The reaction O-H* + HfCl4 → O-HfCl3* + HCl at a full inhibitor layer of CF3COOH (bound by CF3COOH + OH* → C2O2F3* + H2O; 3.4 per nm²) on a-SiO<sub>2</sub> with a surface OH coverage of 4.1 per nm² (1.45 nm² supercell, gas pressure 10 Pa) was studied in transition-state theory on rev-vdW-DF2//r2SCAN+rVV10 (remark: not checked against measurements; one patch of a glass that a learned potential made; the slab has a lower form; with estimated vibrations), where its Arrhenius E<sub>a</sub> of the reaction from the adsorbed state at 250 °C equals 1.33 eV, its lg(k/s⁻¹) for the reaction starting from the adsorbed state, 250 °C equals 0.3, its log10 of the reverse rate constant in s⁻¹ at 250 °C equals 12.6 and its lg of the reactive collision probability at the surface at 250 °C equals -12.9.